the reaction CuCl(g) + SiH4(g) → Cu(SiH3)(g) + HCl(g) was studied in transition-state theory with Eckart tunneling on ωB97M-V//ωB97X-D3(BJ) (remark: not checked against measurements), where its log10 of the rate constant in cm³ molecule⁻¹ s⁻¹ (100 °C, high-pressure limit) equals -24.7, its log10 of the rate constant in cm³ molecule⁻¹ s⁻¹ (200 °C, high-pressure limit) equals -22.0, its log10 of the rate constant in cm³ molecule⁻¹ s⁻¹ (300 °C, high-pressure limit) equals -20.1 and its log10 of the rate constant in cm³ molecule⁻¹ s⁻¹ (400 °C, high-pressure limit) equals -18.8.

Within transition-state theory with Eckart tunneling on PW6B95-D3(BJ)//ωB97X-D3(BJ), the gas-phase ligand exchange CuCl + SiH2I2 → CuI + SiH2ClI (remark: not checked against measurements; overstated, as the saddle lies below the reactants) is found to have a log10 of the rate constant in cm³ molecule⁻¹ s⁻¹ (100 °C, high-pressure limit) of -9.6, a log10 of the rate constant in cm³ molecule⁻¹ s⁻¹ (200 °C, high-pressure limit) of -9.7, a log10 of the rate constant in cm³ molecule⁻¹ s⁻¹ (300 °C, high-pressure limit) of -10.0 and a log10 of the rate constant in cm³ molecule⁻¹ s⁻¹ (400 °C, high-pressure limit) of -10.4.

Within transition-state theory with Eckart tunneling on CCSD(T)//ωB97X-D3(BJ), the gas-phase protolysis MoO2F2 + HI → MoO2FI + HF (remark: the same calculation in ωB97M-V missed its lab check on rates; its basis overbinds saddles with such heavy atoms, so the barrier is probably too low) is found to have a log10 of the rate constant in cm³ molecule⁻¹ s⁻¹ (100 °C, high-pressure limit) of -19.2, a log10 of the rate constant in cm³ molecule⁻¹ s⁻¹ (200 °C, high-pressure limit) of -18.0, a log10 of the rate constant in cm³ molecule⁻¹ s⁻¹ (300 °C, high-pressure limit) of -17.1 and a log10 of the rate constant in cm³ molecule⁻¹ s⁻¹ (400 °C, high-pressure limit) of -16.5.

Within transition-state theory with Eckart tunneling on CCSD(T)//ωB97X-D3(BJ), the gas-phase reaction MoOF4 + SiH(NH2)3 → MoH(OSi(NH2)3)F4 (second reactant: a molecular model of a hydride on nitride; surface modeled: silicon nitride) (remark: not checked against measurements; another of the model's groups binds in the highest saddle, which may lie too low; its basis overbinds saddles with such heavy atoms, so the barrier is probably too low) is found to have a log10 of the rate constant in cm³ molecule⁻¹ s⁻¹ (100 °C, high-pressure limit) of -25.8, a log10 of the rate constant in cm³ molecule⁻¹ s⁻¹ (200 °C, high-pressure limit) of -23.8, a log10 of the rate constant in cm³ molecule⁻¹ s⁻¹ (300 °C, high-pressure limit) of -22.4 and a log10 of the rate constant in cm³ molecule⁻¹ s⁻¹ (400 °C, high-pressure limit) of -21.5.

Within transition-state theory with Eckart tunneling on PW6B95-D3(BJ)//ωB97X-D3(BJ), the exchange reaction GeH4(g) + AlCl3(g) → GeH3Cl(g) + AlHCl2(g) (remark: not checked against measurements) is found to have a log10 of the rate constant in cm³ molecule⁻¹ s⁻¹ (100 °C, high-pressure limit) of -23.0, a log10 of the rate constant in cm³ molecule⁻¹ s⁻¹ (200 °C, high-pressure limit) of -20.8, a log10 of the rate constant in cm³ molecule⁻¹ s⁻¹ (300 °C, high-pressure limit) of -19.3 and a log10 of the rate constant in cm³ molecule⁻¹ s⁻¹ (400 °C, high-pressure limit) of -18.3.

Within transition-state theory with Eckart tunneling on ωB97M-V//ωB97X-D3(BJ), the gas-phase ligand exchange Ir(acac)(CO)2 + SiH3N(CH3)2 → Ir(N(CH3)2)(CO)2 + SiH3OC(CH3)(CHC(CH3)(O)) (acac: acetylacetonate) (remark: not checked against measurements; a far lower saddle may exist) is found to have a log10 of the rate constant in cm³ molecule⁻¹ s⁻¹ (100 °C, high-pressure limit) of -27.8, a log10 of the rate constant in cm³ molecule⁻¹ s⁻¹ (200 °C, high-pressure limit) of -24.9, a log10 of the rate constant in cm³ molecule⁻¹ s⁻¹ (300 °C, high-pressure limit) of -23.3 and a log10 of the rate constant in cm³ molecule⁻¹ s⁻¹ (400 °C, high-pressure limit) of -22.2.

Within transition-state theory with Eckart tunneling on r²SCAN-D4//ωB97X-D3(BJ), the abstraction reaction BBr3 + H → BBr2 + HBr in the gas phase is found to have a log10 of the rate constant in cm³ molecule⁻¹ s⁻¹ (100 °C, high-pressure limit) of -16.2, a log10 of the rate constant in cm³ molecule⁻¹ s⁻¹ (200 °C, high-pressure limit) of -14.9, a log10 of the rate constant in cm³ molecule⁻¹ s⁻¹ (300 °C, high-pressure limit) of -14.1 and a log10 of the rate constant in cm³ molecule⁻¹ s⁻¹ (400 °C, high-pressure limit) of -13.5.

the gas-phase oxidative addition Mo(CH2CHCH2)Cp(CO) + SiH2Cl2 → Mo(CH2CHCH2)(SiH2Cl)CpCl(CO) was studied in transition-state theory with Eckart tunneling on r²SCAN-D4//ωB97X-D3(BJ) (remark: the same calculation in ωB97M-V missed its lab check on rates; part of the path wasn't followed, so the barrier may be higher; overstated, as the saddle lies below the reactants; may be far slower at low pressure), where its log10 of the rate constant in cm³ molecule⁻¹ s⁻¹ (100 °C, high-pressure limit) equals -13.6, its log10 of the rate constant in cm³ molecule⁻¹ s⁻¹ (200 °C, high-pressure limit) equals -14.1, its log10 of the rate constant in cm³ molecule⁻¹ s⁻¹ (300 °C, high-pressure limit) equals -14.5 and its log10 of the rate constant in cm³ molecule⁻¹ s⁻¹ (400 °C, high-pressure limit) equals -14.7.

the reaction CuCl(g) + Si2H6(g) → Cu(SiH3)(g) + SiH3Cl(g) was studied in transition-state theory with Eckart tunneling on r²SCAN-D4//ωB97X-D3(BJ) (remark: not checked against measurements; overstated, as the saddle lies below the reactants), where its log10 of the rate constant in cm³ molecule⁻¹ s⁻¹ (100 °C, high-pressure limit) equals -9.4, its log10 of the rate constant in cm³ molecule⁻¹ s⁻¹ (200 °C, high-pressure limit) equals -9.4, its log10 of the rate constant in cm³ molecule⁻¹ s⁻¹ (300 °C, high-pressure limit) equals -9.4 and its log10 of the rate constant in cm³ molecule⁻¹ s⁻¹ (400 °C, high-pressure limit) equals -9.3.

Within transition-state theory with Eckart tunneling on CCSD(T)//ωB97X-D3(BJ), the gas-phase reaction Si(CH3)4 + HCl → SiCl(CH3)3 + CH4 (remark: the same calculation in ωB97M-V missed its lab check on rates) is found to have a log10 of the rate constant in cm³ molecule⁻¹ s⁻¹ (100 °C, high-pressure limit) of -35.7, a log10 of the rate constant in cm³ molecule⁻¹ s⁻¹ (200 °C, high-pressure limit) of -30.8, a log10 of the rate constant in cm³ molecule⁻¹ s⁻¹ (300 °C, high-pressure limit) of -27.6 and a log10 of the rate constant in cm³ molecule⁻¹ s⁻¹ (400 °C, high-pressure limit) of -25.3.

the gas-phase oxidative addition Ru(dmbd)(CO)2 + CH3OH → RuH(CH3O)(dmbd)(CO)2 (dmbd: 2,3-dimethylbutadiene) was studied in transition-state theory with Eckart tunneling on PW6B95-D3(BJ)//ωB97X-D3(BJ) (remark: the same calculation in ωB97M-V missed its lab check on rates; part of the path wasn't followed, so the barrier may be higher; may be far slower at low pressure), where its log10 of the rate constant in cm³ molecule⁻¹ s⁻¹ (100 °C, high-pressure limit) equals -27.9, its log10 of the rate constant in cm³ molecule⁻¹ s⁻¹ (200 °C, high-pressure limit) equals -25.3, its log10 of the rate constant in cm³ molecule⁻¹ s⁻¹ (300 °C, high-pressure limit) equals -23.5 and its log10 of the rate constant in cm³ molecule⁻¹ s⁻¹ (400 °C, high-pressure limit) equals -22.2.

Within transition-state theory with Eckart tunneling on PBE0-D3(BJ)//ωB97X-D3(BJ), the abstraction reaction Zn(CH3)2 + H → Zn(CH2)(CH3) + H2 in the gas phase is found to have a log10 of the rate constant in cm³ molecule⁻¹ s⁻¹ (100 °C, high-pressure limit) of -13.4, a log10 of the rate constant in cm³ molecule⁻¹ s⁻¹ (200 °C, high-pressure limit) of -12.8, a log10 of the rate constant in cm³ molecule⁻¹ s⁻¹ (300 °C, high-pressure limit) of -12.3 and a log10 of the rate constant in cm³ molecule⁻¹ s⁻¹ (400 °C, high-pressure limit) of -12.0.

the exchange reaction B(CH3)3(g) + SiH2Cl2(g) → BCl(CH3)2(g) + SiH2ClCH3(g) was studied in transition-state theory with Eckart tunneling on PW6B95-D3(BJ)//ωB97X-D3(BJ) (remark: not checked against measurements), where its log10 of the rate constant in cm³ molecule⁻¹ s⁻¹ (100 °C, high-pressure limit) equals -37.7, its log10 of the rate constant in cm³ molecule⁻¹ s⁻¹ (200 °C, high-pressure limit) equals -32.9, its log10 of the rate constant in cm³ molecule⁻¹ s⁻¹ (300 °C, high-pressure limit) equals -29.8 and its log10 of the rate constant in cm³ molecule⁻¹ s⁻¹ (400 °C, high-pressure limit) equals -27.5.

the gas-phase ligand exchange Cu(Me-amd) + SiH3N(CH3)2 → Cu(N(CH3)2) + SiH3N(C(CH3)(NCH3))(CH3) (Me-amd: N,N'-dimethylacetamidinate) was studied in transition-state theory with Eckart tunneling on PW6B95-D3(BJ)//ωB97X-D3(BJ) (remark: not checked against measurements; in ωB97M-V at 300 °C it's limited by the products' separation, so only an upper bound; overstated, as the saddle lies below the reactants), where its log10 of the rate constant in cm³ molecule⁻¹ s⁻¹ (100 °C, high-pressure limit) equals -19.7, its log10 of the rate constant in cm³ molecule⁻¹ s⁻¹ (200 °C, high-pressure limit) equals -17.6, its log10 of the rate constant in cm³ molecule⁻¹ s⁻¹ (300 °C, high-pressure limit) equals -16.2 and its log10 of the rate constant in cm³ molecule⁻¹ s⁻¹ (400 °C, high-pressure limit) equals -15.3.

Within transition-state theory with Eckart tunneling on CCSD(T)//ωB97X-D3(BJ), the abstraction reaction SiHCl3 + H → SiHCl2 + HCl in the gas phase (remark: this method's rates of abstraction were about tenfold off measurements) is found to have a log10 of the rate constant in cm³ molecule⁻¹ s⁻¹ (100 °C, high-pressure limit) of -22.1, a log10 of the rate constant in cm³ molecule⁻¹ s⁻¹ (200 °C, high-pressure limit) of -19.7, a log10 of the rate constant in cm³ molecule⁻¹ s⁻¹ (300 °C, high-pressure limit) of -18.0 and a log10 of the rate constant in cm³ molecule⁻¹ s⁻¹ (400 °C, high-pressure limit) of -16.9.

the gas-phase protolysis Pt(CH3)3Cp + HCOOH → Pt(HCOO)(CH3)2Cp + CH4 was studied in transition-state theory with Eckart tunneling on PW6B95-D3(BJ)//ωB97X-D3(BJ) (remark: the same calculation in ωB97M-V missed its lab check on rates), where its log10 of the rate constant in cm³ molecule⁻¹ s⁻¹ (100 °C, high-pressure limit) equals -33.7, its log10 of the rate constant in cm³ molecule⁻¹ s⁻¹ (200 °C, high-pressure limit) equals -30.0, its log10 of the rate constant in cm³ molecule⁻¹ s⁻¹ (300 °C, high-pressure limit) equals -27.5 and its log10 of the rate constant in cm³ molecule⁻¹ s⁻¹ (400 °C, high-pressure limit) equals -25.7.

Within transition-state theory with Eckart tunneling on r²SCAN-D4//ωB97X-D3(BJ), the gas-phase reaction Ru(cyclo[CHCHCHCHN])(EtCp) + Si(OH)(NH2)3 → Ru(OSi(NH2)3)(EtCp) + cyclo[CHCHCHCHNH] (second reactant: a molecular model of a silanol on nitride; surface modeled: silicon nitride) (remark: not checked against measurements; another of the model's groups binds in the highest saddle, which may lie too low; part of the path wasn't followed, so the barrier may be higher) is found to have a log10 of the rate constant in cm³ molecule⁻¹ s⁻¹ (100 °C, high-pressure limit) of -25.2, a log10 of the rate constant in cm³ molecule⁻¹ s⁻¹ (200 °C, high-pressure limit) of -23.3, a log10 of the rate constant in cm³ molecule⁻¹ s⁻¹ (300 °C, high-pressure limit) of -22.1 and a log10 of the rate constant in cm³ molecule⁻¹ s⁻¹ (400 °C, high-pressure limit) of -21.3.

the protolysis reaction Rh(CH2CHCH2)3(g) + CH3CH(CH3)OH(g) → Rh(CH3CH(CH3)O)(CH2CHCH2)2(g) + CH3CHCH2(g) was studied in transition-state theory with Eckart tunneling on PBE0-D3(BJ)//ωB97X-D3(BJ) (remark: the same calculation in ωB97M-V missed its lab check on rates), where its log10 of the rate constant in cm³ molecule⁻¹ s⁻¹ (100 °C, high-pressure limit) equals -23.7, its log10 of the rate constant in cm³ molecule⁻¹ s⁻¹ (200 °C, high-pressure limit) equals -22.1, its log10 of the rate constant in cm³ molecule⁻¹ s⁻¹ (300 °C, high-pressure limit) equals -21.1 and its log10 of the rate constant in cm³ molecule⁻¹ s⁻¹ (400 °C, high-pressure limit) equals -20.4.

Within transition-state theory with Eckart tunneling on ωB97M-V//ωB97X-D3(BJ), the abstraction reaction TiCl4 + H → TiCl3 + HCl in the gas phase (remark: not checked against measurements) is found to have a log10 of the rate constant in cm³ molecule⁻¹ s⁻¹ (100 °C, high-pressure limit) of -13.9, a log10 of the rate constant in cm³ molecule⁻¹ s⁻¹ (200 °C, high-pressure limit) of -13.1, a log10 of the rate constant in cm³ molecule⁻¹ s⁻¹ (300 °C, high-pressure limit) of -12.5 and a log10 of the rate constant in cm³ molecule⁻¹ s⁻¹ (400 °C, high-pressure limit) of -12.0.

the vapor-phase conversion of Si(CH3)3(N(CH3)2) to SiCl(CH3)2(N(CH3)2) through ligand exchange with AlCl3 (coproduct Al(CH3)Cl2) was studied in transition-state theory with Eckart tunneling on PBE0-D3(BJ)//ωB97X-D3(BJ) (remark: not checked against measurements; the pair may be trapped as a complex), where its log10 of the rate constant in cm³ molecule⁻¹ s⁻¹ (100 °C, high-pressure limit) equals -23.7, its log10 of the rate constant in cm³ molecule⁻¹ s⁻¹ (200 °C, high-pressure limit) equals -21.9, its log10 of the rate constant in cm³ molecule⁻¹ s⁻¹ (300 °C, high-pressure limit) equals -20.8 and its log10 of the rate constant in cm³ molecule⁻¹ s⁻¹ (400 °C, high-pressure limit) equals -20.0.

Within transition-state theory with Eckart tunneling on PW6B95-D3(BJ)//ωB97X-D3(BJ), the gas-phase ligand exchange Ru(C2H5)Cp(CO)2 + SiH2Cl2 → RuHCp(CO)2 + SiHCl2CH2CH3 (remark: not checked against measurements; part of the path wasn't followed, so the barrier may be higher) is found to have a log10 of the rate constant in cm³ molecule⁻¹ s⁻¹ (100 °C, high-pressure limit) of -39.2, a log10 of the rate constant in cm³ molecule⁻¹ s⁻¹ (200 °C, high-pressure limit) of -34.3, a log10 of the rate constant in cm³ molecule⁻¹ s⁻¹ (300 °C, high-pressure limit) of -31.0 and a log10 of the rate constant in cm³ molecule⁻¹ s⁻¹ (400 °C, high-pressure limit) of -28.7.

the abstraction reaction SiH(CH3)3 + O → SiH(CH2)(CH3)2 + OH in the gas phase was studied in transition-state theory with Eckart tunneling on ωB97M-V//ωB97X-D3(BJ), where its log10 of the rate constant in cm³ molecule⁻¹ s⁻¹ (100 °C, high-pressure limit) equals -13.9, its log10 of the rate constant in cm³ molecule⁻¹ s⁻¹ (200 °C, high-pressure limit) equals -13.5, its log10 of the rate constant in cm³ molecule⁻¹ s⁻¹ (300 °C, high-pressure limit) equals -13.2 and its log10 of the rate constant in cm³ molecule⁻¹ s⁻¹ (400 °C, high-pressure limit) equals -12.9.

the gas-phase reaction BCl3 + CH3OH → BCl2OCH3 + HCl was studied in transition-state theory with Eckart tunneling on PBE0-D3(BJ)//ωB97X-D3(BJ) (remark: the same calculation in ωB97M-V missed its lab check on rates), where its log10 of the rate constant in cm³ molecule⁻¹ s⁻¹ (100 °C, high-pressure limit) equals -16.2, its log10 of the rate constant in cm³ molecule⁻¹ s⁻¹ (200 °C, high-pressure limit) equals -15.7, its log10 of the rate constant in cm³ molecule⁻¹ s⁻¹ (300 °C, high-pressure limit) equals -15.4 and its log10 of the rate constant in cm³ molecule⁻¹ s⁻¹ (400 °C, high-pressure limit) equals -15.1.

Within transition-state theory with Eckart tunneling on r²SCAN-D4//ωB97X-D3(BJ), the gas-phase abstraction SiCl4 + H → SiCl3 + HCl is found to have a log10 of the rate constant in cm³ molecule⁻¹ s⁻¹ (100 °C, high-pressure limit) of -17.1, a log10 of the rate constant in cm³ molecule⁻¹ s⁻¹ (200 °C, high-pressure limit) of -15.6, a log10 of the rate constant in cm³ molecule⁻¹ s⁻¹ (300 °C, high-pressure limit) of -14.6 and a log10 of the rate constant in cm³ molecule⁻¹ s⁻¹ (400 °C, high-pressure limit) of -13.9.

Within transition-state theory with Eckart tunneling on r²SCAN-D4//ωB97X-D3(BJ), the exchange reaction AlF3(g) + Zn(C2H5)2(g) → Al(C2H5)F2(g) + Zn(C2H5)F(g) (remark: not checked against measurements; in ωB97M-V at 300 °C it's limited by the products' separation, so only an upper bound; part of the path wasn't followed, so the barrier may be higher; overstated, as the saddle lies below the reactants; the pair may be trapped as a complex) is found to have a log10 of the rate constant in cm³ molecule⁻¹ s⁻¹ (100 °C, high-pressure limit) of -15.8, a log10 of the rate constant in cm³ molecule⁻¹ s⁻¹ (200 °C, high-pressure limit) of -14.3, a log10 of the rate constant in cm³ molecule⁻¹ s⁻¹ (300 °C, high-pressure limit) of -13.3 and a log10 of the rate constant in cm³ molecule⁻¹ s⁻¹ (400 °C, high-pressure limit) of -12.6.

the gas-phase reaction Si(CH3)3(OCH3) + cyclo[OSiH2OSiH2OSiH2] → Si(CH3)3(OSiH2OSiH2OSiH2OCH3) (second reactant: a molecular model of a siloxane ring of three Si; surface modeled: silica) was studied in transition-state theory with Eckart tunneling on r²SCAN-D4//ωB97X-D3(BJ) (remark: not checked against measurements), where its log10 of the rate constant in cm³ molecule⁻¹ s⁻¹ (100 °C, high-pressure limit) equals -30.3, its log10 of the rate constant in cm³ molecule⁻¹ s⁻¹ (200 °C, high-pressure limit) equals -27.3, its log10 of the rate constant in cm³ molecule⁻¹ s⁻¹ (300 °C, high-pressure limit) equals -25.4 and its log10 of the rate constant in cm³ molecule⁻¹ s⁻¹ (400 °C, high-pressure limit) equals -23.9.

Within transition-state theory with Eckart tunneling on PW6B95-D3(BJ)//ωB97X-D3(BJ), the gas-phase reaction HfCpCl3 + SiF(OH)(OSiH3)2 → Hf(OSiF(OSiH3)2)Cl3 + CpH (second reactant: a molecular model of a silanol beside a fluoride; surface modeled: silica) (remark: not checked against measurements; another of the model's groups binds in the highest saddle, which may lie too low) is found to have a log10 of the rate constant in cm³ molecule⁻¹ s⁻¹ (100 °C, high-pressure limit) of -25.6, a log10 of the rate constant in cm³ molecule⁻¹ s⁻¹ (200 °C, high-pressure limit) of -24.1, a log10 of the rate constant in cm³ molecule⁻¹ s⁻¹ (300 °C, high-pressure limit) of -23.1 and a log10 of the rate constant in cm³ molecule⁻¹ s⁻¹ (400 °C, high-pressure limit) of -22.3.

the gas-phase insertion MoH2Cp2 + SiCl2 → MoH(SiHCl2)Cp2 was studied in transition-state theory with Eckart tunneling on r²SCAN-D4//ωB97X-D3(BJ) (remark: the same calculation in ωB97M-V missed its lab check on rates; part of the path wasn't followed, so the barrier may be higher; may be far slower at low pressure), where its log10 of the rate constant in cm³ molecule⁻¹ s⁻¹ (100 °C, high-pressure limit) equals -14.3, its log10 of the rate constant in cm³ molecule⁻¹ s⁻¹ (200 °C, high-pressure limit) equals -14.4, its log10 of the rate constant in cm³ molecule⁻¹ s⁻¹ (300 °C, high-pressure limit) equals -14.4 and its log10 of the rate constant in cm³ molecule⁻¹ s⁻¹ (400 °C, high-pressure limit) equals -14.4.

Within transition-state theory with Eckart tunneling on ωB97M-V//ωB97X-D3(BJ), the gas-phase reaction RuCp2 + SiH(OSiH3)3 → RuHCp + Si(OSiH3)3(cyclo[CHCHCHCHCH]) (second reactant: a molecular model of a hydride; surface modeled: silica) (remark: not checked against measurements; in ωB97M-V at 300 °C it's limited by the products' separation, so only an upper bound) is found to have a log10 of the rate constant in cm³ molecule⁻¹ s⁻¹ (100 °C, high-pressure limit) of -53.2, a log10 of the rate constant in cm³ molecule⁻¹ s⁻¹ (200 °C, high-pressure limit) of -43.5, a log10 of the rate constant in cm³ molecule⁻¹ s⁻¹ (300 °C, high-pressure limit) of -37.1 and a log10 of the rate constant in cm³ molecule⁻¹ s⁻¹ (400 °C, high-pressure limit) of -32.7.

the addition reaction MoO2Br2 + H2 → Mo(OH)2Br2 in the gas phase was studied in transition-state theory with Eckart tunneling on PW6B95-D3(BJ)//ωB97X-D3(BJ) (remark: not checked against measurements; needs a change of spin, so may be far slower; may be far slower at low pressure; a path in another spin may be far faster), where its log10 of the rate constant in cm³ molecule⁻¹ s⁻¹ (100 °C, singlet path, high-pressure limit) equals -39.6, its log10 of the rate constant in cm³ molecule⁻¹ s⁻¹ (200 °C, singlet path, high-pressure limit) equals -34.9, its log10 of the rate constant in cm³ molecule⁻¹ s⁻¹ (300 °C, singlet path, high-pressure limit) equals -31.2 and its log10 of the rate constant in cm³ molecule⁻¹ s⁻¹ (400 °C, singlet path, high-pressure limit) equals -28.5.

the gas-phase abstraction Rh(acac)(cod) + H → Rh(cyclo[CH2CH2CHCHCH2CHCHCH])(acac) + H2 (acac: acetylacetonate, cod: 1,5-cyclooctadiene) was studied in transition-state theory with Eckart tunneling on PW6B95-D3(BJ)//ωB97X-D3(BJ) (remark: not checked against measurements), where its log10 of the rate constant in cm³ molecule⁻¹ s⁻¹ (100 °C, high-pressure limit) equals -11.5, its log10 of the rate constant in cm³ molecule⁻¹ s⁻¹ (200 °C, high-pressure limit) equals -11.3, its log10 of the rate constant in cm³ molecule⁻¹ s⁻¹ (300 °C, high-pressure limit) equals -11.1 and its log10 of the rate constant in cm³ molecule⁻¹ s⁻¹ (400 °C, high-pressure limit) equals -11.0.

the reaction Co(CH2CHCH2)(CO)3(g) + SiH4(g) → Co(SiH3)(CO)3(g) + CH3CHCH2(g) was studied in transition-state theory with Eckart tunneling on r²SCAN-D4//ωB97X-D3(BJ) (remark: not checked against measurements; part of the path wasn't followed, so the barrier may be higher), where its log10 of the rate constant in cm³ molecule⁻¹ s⁻¹ (100 °C, high-pressure limit) equals -26.0, its log10 of the rate constant in cm³ molecule⁻¹ s⁻¹ (200 °C, high-pressure limit) equals -23.2, its log10 of the rate constant in cm³ molecule⁻¹ s⁻¹ (300 °C, high-pressure limit) equals -21.4 and its log10 of the rate constant in cm³ molecule⁻¹ s⁻¹ (400 °C, high-pressure limit) equals -20.1.